When SiI3CH3 adsorbed on Si-terminated NbSi2(10-12) is calculated with rev-vdW-DF2 (remark: an adsorbed state has a lower form, perhaps behind a barrier), the minimum adsorbate–surface I–Nb distance is 3.06 Å, the adsorbate C–H bond length is 1.10 Å, the adsorbate C–Si bond length is 1.87 Å and the d_max(Si-I) within the adsorbate is 2.54 Å.